Simulation summary

PBEsol+DMFT run on Ti4Pt (R-3m), on the lattice of V4Pt finished: largest long-lived d-shell local moment in the paramagnetic state = 0.210 μB, largest instantaneous d-electron local moment = 1.681 μB, quasiparticle mass enhancement factor m*/mb = 1.192